Simulation summary

| crystal | case | functional | remark | length of the O–H bond [Å] | length of the O–P bond [Å] | H···O distance as donor D in D–H···O [Å] | z coordinate relative to the highest non-hydrogen atom of the slab without adsorbate [Å] |
|---|---|---|---|---|---|---|---|
| a-SiO₂ with OH coverage of 4.1 nm⁻² | O atom (in a molecule with no bond to the surface; bonded to H and P; donating an H bond to O) of intact adsorbed BuPO3H2, at a coverage of 0.69/nm² | r²SCAN+rVV10 | one small patch, and a learned potential made the glass; the surface is metastable, as it has a lower form | 0.98 | 1.58 | 1.78 | -0.2 |